Calculated properties

formula; system; functional; remark; ion-clamped dielectric constant in the a direction; electronic dielectric constant ε_∞ along b; cc component of the high-frequency dielectric tensor ε_∞
anatase polymorph of TiO2 doped substitutionally with 1 Lu (for Ti) and interstitially with 1 H per 16 formula units; lowest-energy configuration found, zero stress, space group Pm, axes of the ideal anatase cell with a ≤ b; PBEsol on r2SCAN+rVV10 geometries; this method missed its lab check; 6.56; 6.40; 5.97
SrTiO3-based perovskite alloy with 2 Ba on the Sr sublattice and 2 Zr on the Ti sublattice per 8 formula units; monoclinic Cc, single special quasirandom structure at zero stress, pseudocubic axes a ≤ b ≤ c; PBEsol on r2SCAN+rVV10 geometries; this method missed its lab check; 5.62; 5.62; 5.36
Ba-site-substituted BaZrO3 in the perovskite structure (1 Mg per 8 f.u.); stress-free, space group Amm2, pseudocubic axes a ≤ b ≤ c; PBEsol on r2SCAN+rVV10 geometries; this method missed its lab check; 4.84; 4.83; 4.83
SrHfO3 perovskite with 2 In on Hf sites and 1 oxygen vacancy per 8 f.u.; unstressed, most stable arrangement identified, Pm space group, pseudo-cubic notation with a ≤ b ≤ c; DFT-LDA; the same calculation in PBEsol on the r2SCAN+rVV10 structure missed its lab check; 4.30; 4.51; 4.50
perovskite-type GdScO3; (111)-oriented film under +2% biaxial strain, space group P21/c, pseudocubic setting with a ≤ b ≤ c; DFT (PBEsol); the same calculation in PBEsol on the r2SCAN+rVV10 structure missed its lab check; 4.92; 4.92; 4.66